First-principles data

When TiAgZn4 in P4/mmm is calculated with r2SCAN, the calculated band gap is 0.00 eV. We ran r²SCAN+U on perovskite holmium orthochromite and found that its distance to the next valence band of its spin is 0.00 eV.